Simulation summary

Compound	Space group	System	experiment	Functional	E<sub>vac</sub> − E<sub>F</sub> [eV]
FeCo<sub>4</sub> (100) surface	C2/m, monoclinic	7.1 Å film	-	PBEsol	4.73
CrNbSe<sub>4</sub>	Pmn2<sub>1</sub>, orthorhombic	two-dimensional crystal, 2 layers	-	rev-vdW-DF2	5.35
IrPtAl<sub>2</sub> (110) surface	P4/mmm, tetragonal	6.1 Å film	-	PBE	4.89
Ga<sub>2</sub>Ta<sub>3</sub> (100) surface	P4/mbm, tetragonal	3.4 Å film	-	optB88-vdW	4.30
face-centered cubic Co (110) surface	-	7.5 Å film	Co (fcc, Fm-3m): work function = 5 eV	r2SCAN+rVV10	4.64
Ti<sub>2</sub>CoCu (010) surface	P2<sub>1</sub>/m, monoclinic	6.0 Å film	-	LDA	3.73
Ga-I (010) surface	-	3.8 Å film	Ga (Cmce): work function = 4.25 eV	LDA	4.22
CdAg	P-6m2	(11-20) surface, 6.0 Å film	-	PBEsol	4.20